Simulation summary

## GeSi3O8 (Cmmm, No. 65)
MS2 results
calculated max. energy gap near E_F: 4.524 eV
calculated E_LUMO − E_HOMO: 4.524 eV